{"formula": "amorphous InGaZnO4", "case": "In atom (neighbours O at 2.12, 2.17, 2.19, 2.31 and 2.63 Å; H at 1.78 Å; nearest metal Zn at 3.08 Å; 1.78 Å from the defect) at an O vacancy holding one H (charge +1; as H on metal; the missing O was bonded to 1 In, 1 Ga and 1 Zn; nearest metals In at 1.9 Å, Ga at 2.3 Å, Zn at 2.4 Å, In at 2.8 Å and In at 3.4 Å)", "xc": "HSE06 ΔSCF on r²SCAN geometries", "remark": "not checked against measurements; a learned potential made the glass; without the cell's charged background, about 0.2 eV higher per unit of positive charge", "In 3d binding energy relative to the average for indium in the defect-free film [eV]": -0.08}